According to DFT-r2SCAN, Cu$_{2}$RhTa (Pmmn) has a formation enthalpy of -0.21 eV per atom. According to DFT-PBEsol, U2Ru2Ga (P4/mbm) has a formation enthalpy of -0.20 eV per atom. According to DFT-PBEsol, PbCd2ZnSe4 (P1) (P1 order with 58% unlike pairs) has a formation enthalpy of -0.49 eV per atom. According to r2SCAN+rVV10, Nb7Ge (Pm-3) has a formation enthalpy of -0.18 eV per atom. According to N12, Cl$_{6}$GaNb$_{2}$ (C2/m) (remark: doubtful: it includes the strain energy of another functional's geometry) has a formation enthalpy of -1.06 eV per atom. According to DFT (LDA), GeSbScTe$_{4}$ (R3m) (remark: doubtful: it includes the strain energy of another functional's geometry) has a formation enthalpy of -0.46 eV per atom. At the DFT-PBEsol level, LaHgGa (P63/mmc) shows a formation enthalpy of -0.60 eV per atom. According to DFT-PBEsol, PdPtB (Fdd2) has a formation enthalpy of -0.30 eV per atom. According to OFR2, AlFe$_{3}$Mo$_{2}$ (P4/mmm) (remark: doubtful: it includes the strain energy of another functional's geometry) has a formation enthalpy of -0.04 eV per atom. According to DFT-HSE06, BaHfO$_{8}$Sb$_{2}$ (C2/m) has a formation enthalpy of -2.17 eV per atom. According to PET-OMAD-S (machine-learned potential), Ru$_{2}$YZn$_{3}$ (P6/mmm) has a formation enthalpy of -0.20 eV per atom. According to DFT-PBEsol, Ta$_{3}$W$_{2}$ (I4/mmm) has a formation enthalpy of -0.09 eV per atom.